When PdNi3Ag2Sn2 intermetallic (space group Pm) is calculated with revPBE, the E_f is -0.02 eV/atom.
We ran DFT-PBEsol on Zn2Cd2SSeTe2 (space group Pmm2) (remark: doubtful: it includes the strain energy of another functional's geometry) and found that its E_f is -0.48 eV/atom.